We ran HSE06 hybrid DFT on an Au substitutional on Pb (Au_Pb) in PbSe2 [I4/mcm] (1-in-8 replacement) (remark: doubtful: it includes the strain energy of another functional's geometry) and found that its substitution energy is 2.28 eV.
We ran r2SCAN+rVV10 on a Cl substitutional on C (Cl_C) in rhombohedral Ni3C (1-in-8 replacement) and found that its substitution energy is 2.42 eV.
When a Ti substitutional on Ta (Ti_Ta) in HfTa2Nb2C5 [R-3m] (1-in-8 replacement) is calculated with r2SCAN meta-GGA, the substitution energy is -0.90 eV.
When a Li substitutional on Ni (Li_Ni) in Ni2In3 [P-3m1] (1-in-12 replacement) is calculated with SOGGA, the substitution energy is 0.12 eV.
We ran r2SCAN+SOC on a Zr substitutional on Hf (Zr_Hf) in AlB2-type HfB2 (1-in-8 replacement) and found that its substitution energy is 0.02 eV.
When a W substitutional on Nb (W_Nb) in SrNbIr [P4/nmm] (1-in-8 replacement) is calculated with vdW-DF-cx (remark: doubtful: it includes the strain energy of another functional's geometry), the substitution energy is 0.84 eV.
When a Ga substitutional on Si (Ga_Si) in TiSiC2 [P63mc] (1-in-8 replacement) is calculated with r2SCAN meta-GGA, the substitution energy is 2.16 eV.
We ran TM on Ga substituting for B in CuBSSe [I212121] (1 in 10) (remark: doubtful: it includes the strain energy of another functional's geometry) and found that its substitution energy is -0.66 eV.
We ran HSE06 hybrid DFT on Ge substituting for Si in Ti6GaSi [P-6m2] (1 in 6) and found that its substitution energy is 0.18 eV.
We ran DFT (PBEsol) on Ni substituting for Cu in Hf3Cu [P4/mmm] (1 in 8) and found that its substitution energy is -0.58 eV.
When a F substitutional on O (F_O) in AgZn2AlO4 [I-42m] (1-in-20 replacement) is calculated with r2SCAN meta-GGA, the substitution energy is -0.12 eV.
We ran r2SCAN meta-GGA on a B substitutional on C (B_C) (site 4 of 6) in ordered Sn1.5Si2.5GeC3 [P1] (1-in-12 replacement) (remark: doubtful: it includes the strain energy of another functional's geometry) and found that its substitution energy is -0.67 eV.